Simulation summary

## PdCu2In (P4/mmm), neutral Cu-on-Pd antisite, 32-atom cell
DFT-LDA results
electronic density of states near the Fermi level (within about 0.4 eV): 0.371 states/eV per atom

## Mn3Fe4Co (Pmm2)
rev-vdW-DF2 results
remark: doubtful
electronic density of states near the Fermi level (within about 0.4 eV): 1.240 states/eV per atom
spin polarisation in the vicinity of the Fermi level: 0.42 %
maximum atom-resolved spin moment: 0.757 μ_B